Computed values

| compound | symmetry | system | theory | theoretical lowest direct band-gap energy E_dir [eV] |
|---|---|---|---|---|
| monoclinic In2Ga2PSb3 | Cm, No. 8 | P = 1.5 GPa | r²SCAN | 0.453 |